Computed values

Calculations on the (001) face of La<sub>2</sub>GeS (I4<sub>1</sub>/amd, No. 141) (top layer La<sub>2</sub>GeS, then La<sub>2</sub>GeS) with r2SCAN+rVV10 yield a surface energy σ of 0.79 J/m^2.